DFT results

r2SCAN run on Li₃Mg₂Be₂Al₃S₁₀ (#4) finished: cell volume per atom = 19 A^3/atom
r2SCAN run on BaLuAgSe₃ (#63) finished: bulk modulus B_0 = 49 GPa